DFT results

* TiGeO4 (Cmmm), at 5 GPa: PBEsol volume per atom 9.7 Å^3/atom
* cubic H6 Na2 Sn1 (Fm-3m, #225): r2SCAN+SOC volume per atom 12.2 Å^3/atom
* orthorhombic ruthenium monoboride (RuB) (Immm, #71): vdW-DF-C09 volume per atom 10.3 Å^3/atom
* orthorhombic F1 H3 K2 Mg1 (Immm, #71): PET-MAD-S 1.6+D3(BJ) (machine-learned potential) volume per atom 15.0 Å^3/atom